Computed values

r2SCAN+rVV10 predicts that HgSe (space group Pnma) has a D_calc of 8.60 g/cm³, a formation energy with respect to competing phases of 38 meV atom⁻¹ and a crystal binding energy relative to isolated atoms of 1.94 eV per atom. In the lab, HgSe (F-43m) shows a cohesive energy of 344 kJ/mol, or 1.78 eV per atom (heats of formation). In the lab, HgSe (tiemannite, F-43m) shows a density of 8.3 g/cm³. DFT-r2SCAN predicts that Zr3Nb2Zn (space group P4mm) has a D_calc of 7.28 g/cm³, a formation energy with respect to competing phases of 27 meV atom⁻¹, a crystal binding energy relative to isolated atoms of 5.30 eV per atom and a DOS at the Fermi level of 1.00 per eV per atom. DFT-r2SCAN predicts that RuGa2Al (space group P42/mnm) has a D_calc of 6.37 g/cm³, a formation energy with respect to competing phases of 84 meV atom⁻¹ and a crystal binding energy relative to isolated atoms of 4.30 eV per atom. DFT-r2SCAN predicts that Zn6GeO8 (space group P-42m) has a D_calc of 5.34 g/cm³, a formation energy with respect to competing phases of 41 meV atom⁻¹ and a crystal binding energy relative to isolated atoms of 4.01 eV per atom. DFT-r2SCAN gives vanadium monoselenide (space group P63/mmc) a D_calc of 5.86 g/cm³, a formation energy with respect to competing phases of -107 meV atom⁻¹ and a crystal binding energy relative to isolated atoms of 4.66 eV per atom. DFT-r2SCAN gives Zn2Pt2HfO8 (space group Pnnm) a D_calc of 9.23 g/cm³, a formation energy with respect to competing phases of 52 meV atom⁻¹ and a crystal binding energy relative to isolated atoms of 4.97 eV per atom. r2SCAN+U predicts that ErCu3FeTi3O12 (space group R-3) has a D_calc of 6.15 g/cm³ and a formation energy with respect to competing phases of 25 meV atom⁻¹. rev-vdW-DF2 predicts that Hf3C (space group Immm) has a D_calc of 12.60 g/cm³, a formation energy with respect to competing phases of 108 meV atom⁻¹ and a DOS at the Fermi level of 0.85 per eV per atom. DFT-r2SCAN predicts that Al2S3 (space group Pna21) has a D_calc of 2.73 g/cm³, a formation energy with respect to competing phases of 60 meV atom⁻¹ and a crystal binding energy relative to isolated atoms of 4.39 eV per atom. In the lab, Al2S3 (P61) shows a cohesive energy of 4.59 eV per atom (heats of formation). In the lab, Al2S3 (wurtzite, P63mc) shows a density of 2.55 g/cm³. DFT-HSE06 predicts that TiSn5O12 (space group P-421m) has a D_calc of 6.55 g/cm³ and a formation energy with respect to competing phases of 14 meV atom⁻¹. DFT-r2SCAN gives strontium metaborate (space group Pbcn) a D_calc of 3.34 g/cm³, a formation energy with respect to competing phases of 7 meV atom⁻¹ and a crystal binding energy relative to isolated atoms of 6.56 eV per atom. DFT-HSE06 gives Rb4Zn9Sb14 (space group C2/c) a D_calc of 5.35 g/cm³. DFT-r2SCAN gives Ag8Zn3Si2 (space group I-43m) a D_calc of 8.71 g/cm³, a formation energy with respect to competing phases of 152 meV atom⁻¹, a crystal binding energy relative to isolated atoms of 2.70 eV per atom and a DOS at the Fermi level of 0.30 per eV per atom. DFT-r2SCAN gives Cs6GaO3 (space group Immm) a D_calc of 2.42 g/cm³, a formation energy with respect to competing phases of 92 meV atom⁻¹, a crystal binding energy relative to isolated atoms of 2.66 eV per atom and a DOS at the Fermi level of 0.43 per eV per atom. r2SCAN+rVV10 predicts that InSiSe3 (space group P-31m) has a D_calc of 5.05 g/cm³, a formation energy with respect to competing phases of -52 meV atom⁻¹ and a crystal binding energy relative to isolated atoms of 3.73 eV per atom. DFT-r2SCAN predicts that Cs2Rb2Mg3Br4Cl6 (space group Cmce) has a D_calc of 3.30 g/cm³, a formation energy with respect to competing phases of 8 meV atom⁻¹ and a crystal binding energy relative to isolated atoms of 3.36 eV per atom. DFT-r2SCAN predicts that Sc2MoB5 (space group Cmcm) has a D_calc of 4.99 g/cm³, a formation energy with respect to competing phases of 33 meV atom⁻¹, a crystal binding energy relative to isolated atoms of 6.38 eV per atom and a DOS at the Fermi level of 0.25 per eV per atom. DFT-r2SCAN predicts that Cu6Be2Si3 (space group Ibam) has a D_calc of 6.31 g/cm³, a formation energy with respect to competing phases of 205 meV atom⁻¹, a crystal binding energy relative to isolated atoms of 3.97 eV per atom and a DOS at the Fermi level of 0.23 per eV per atom. DFT-r2SCAN gives Sc2MgTiB4N2 (space group R-3m) a D_calc of 3.87 g/cm³, a formation energy with respect to competing phases of 84 meV atom⁻¹, a crystal binding energy relative to isolated atoms of 6.08 eV per atom and a DOS at the Fermi level of 0.09 per eV per atom. DFT-r2SCAN predicts that Rh5Ge3 (space group Pbam) has a D_calc of 10.72 g/cm³, a formation energy with respect to competing phases of 25 meV atom⁻¹, a crystal binding energy relative to isolated atoms of 5.33 eV per atom and a DOS at the Fermi level of 0.61 per eV per atom. When Rh5Ge3 (Pbam) is measured, the density is 10.6 g/cm³ (orthorhombic, pycnometry). DFT-r2SCAN predicts that actinium phosphide (space group P63/mmc) has a D_calc of 6.79 g/cm³, a formation energy with respect to competing phases of 36 meV atom⁻¹ and a crystal binding energy relative to isolated atoms of 5.17 eV per atom. DFT-r2SCAN predicts that VFe9Co2Si4 (space group R-3m) has a D_calc of 7.43 g/cm³, a formation energy with respect to competing phases of 39 meV atom⁻¹, a crystal binding energy relative to isolated atoms of 4.94 eV per atom and a DOS at the Fermi level of 0.67 per eV per atom. DFT-r2SCAN predicts that La3AlCrS7 (space group P63) has a D_calc of 4.35 g/cm³, a formation energy with respect to competing phases of -13 meV atom⁻¹ and a crystal binding energy relative to isolated atoms of 5.32 eV per atom. DFT-r2SCAN gives Na2NiF4 (space group Pbam) a D_calc of 3.66 g/cm³, a formation energy with respect to competing phases of 2 meV atom⁻¹ and a crystal binding energy relative to isolated atoms of 4.16 eV per atom. DFT-r2SCAN gives Li2CuNi7TiO11 (space group P1) a D_calc of 6.00 g/cm³, a formation energy with respect to competing phases of 37 meV atom⁻¹ and a crystal binding energy relative to isolated atoms of 4.99 eV per atom. r2SCAN+rVV10 gives Tl5SrTiNbSe8 (space group P21) a D_calc of 6.41 g/cm³, a formation energy with respect to competing phases of 33 meV atom⁻¹ and a crystal binding energy relative to isolated atoms of 3.88 eV per atom. r2SCAN+U gives NaCr(SeO3)2 (space group P3) a D_calc of 3.71 g/cm³. DFT-r2SCAN gives Nb3C2N (space group P63/mmc) a D_calc of 7.82 g/cm³, a formation energy with respect to competing phases of 72 meV atom⁻¹, a crystal binding energy relative to isolated atoms of 7.36 eV per atom and a DOS at the Fermi level of 0.41 per eV per atom. DFT-r2SCAN gives RbGdHf2O6 (space group Cmc21) a D_calc of 8.40 g/cm³, a formation energy with respect to competing phases of 10 meV atom⁻¹ and a crystal binding energy relative to isolated atoms of 6.92 eV per atom. DFT-r2SCAN gives V3CrCoB4 (space group Cm) a D_calc of 6.35 g/cm³, a crystal binding energy relative to isolated atoms of 5.88 eV per atom and a DOS at the Fermi level of 0.488 per eV per atom. r2SCAN0 gives sodium holmium fluoride (space group P-1) a D_calc of 5.33 g/cm³. DFT-r2SCAN gives TbCuGeH2 (space group P63/mmc) a D_calc of 8.37 g/cm³ and a DOS at the Fermi level of 0.048 per eV per atom.